Simulation summary

InGaZnO4 (IGZO) (P2/m, monoclinic), substitutional Mn impurity at the Ga site, no cation disorder, net spin moment per supercell 2 μB in charge state +2 and 3 μB in charge state +1 | HSE06 + one-dimensional multiphonon theory (remark: other routes probably dominate; such values missed their lab check badly, and real capture can be far faster) | σn (direct multiphonon, 300 K, q = +2) 5.1e-22 cm² | σn (direct multiphonon, 150 K, q = +2) 8.1e-23 cm² | σn (direct multiphonon, 450 K, q = +2) 2.7e-21 cm² | electron trapping coefficient at room temperature via direct multiphonon emission, trap charge state +2 prior to capture 1.2e-14 cm³/s | thermal activation energy of σn near 300 K, electron capture at q = +2 0.10 eV
(110) surface of molybdenum with a 2×1 superstructure of oxygen in threefold hollows at half-monolayer coverage, C atom (bonded to 3 H and C; one of 2 alike) of intact adsorbed acetone, coverage = 0.89/nm2 | r2SCAN ΔSCF on r2SCAN+rVV10 geometries (remark: not checked against measurements) | core-level C 1s binding-energy shift (relative to C bonded to 3 H and C in gaseous acetone, after adding the adsorbate-free surface's work function) -0.66 eV | initial-state part of the C 1s shift (relative to C bonded to 3 H and C in gaseous acetone, after adding the adsorbate-free surface's work function) 1.68 eV | final-state (screening) part of the C 1s shift (relative to C bonded to 3 H and C in gaseous acetone, after adding the adsorbate-free surface's work function) -2.34 eV
β-Si3N4(0001) surface with 6.0 NH2/nm² and 6.0 NH/nm², reaction N-MoF5* + NH3 + NH3 → N-MoF4(NH2)* + NH3·HF (co-reactant's ligand exchange; following N-H* + MoF6 → N-MoF5* + HF; the grafted Mo is bonded to one N of the surface; one surface proton has also moved), surface cell area 1.50 nm² | transition-state theory on rev-vdW-DF2//r2SCAN+rVV10 (remark: r2SCAN+rVV10 missed its lab check on barriers; the products lie above the transition state; the relay never takes the proton) | log k (base 10, s⁻¹) referenced to the adsorbed state, T = 100 °C 1.9 | log k (base 10, s⁻¹) referenced to the adsorbed state, T = 200 °C 3.9 | log k (base 10, s⁻¹) referenced to the adsorbed state, T = 300 °C 5.3 | log k (base 10, s⁻¹) referenced to the adsorbed state, T = 400 °C 6.2
bromellite (beryllium oxide), substitutional N impurity at the O site, q = -1, defect density 1×10²⁰ cm⁻³, RTA at 300 K, without phonon-carrier scattering | HSE06 (partly with r2SCAN force constants) + T-matrix and Boltzmann transport (remark: the same calculation in r2SCAN missed its lab check on dopants that give free carriers; the defect's scattering is probably a little low; the change in the bonds probably reaches beyond the atoms calculated) | ν at 50% cumulative κL 10 THz | phonon mean free path ℓ at which the normalised accumulated κ is 50% 82 nm